Simulation summary

LiTaO₂ in P6₃/mmc, No. 194 / r2SCAN / bulk modulus K: 176 GPa
Fe4GeSi3 in Im-3m / PBEsol / bulk modulus K: 241 GPa
InSb₃O₆ in P2₁/c, No. 14 / r2SCAN+rVV10 / bulk modulus K: 45 GPa
CsRbCdSiSe₄ in C2/c, No. 15 / r2SCAN+rVV10 / bulk modulus K: 25 GPa
Hf₅Si₃B in P6₃/mcm, No. 193 / r2SCAN / bulk modulus K: 156 GPa
Gd₂HfO₅ in Cmcm, No. 63 / r2SCAN / bulk modulus K: 148 GPa
MgNiO₂ in P4/nmm, No. 129 / r2SCAN+U / bulk modulus K: 188 GPa
Sc₄BeB₃O₂ in P-6m2, No. 187 / r2SCAN / bulk modulus K: 172 GPa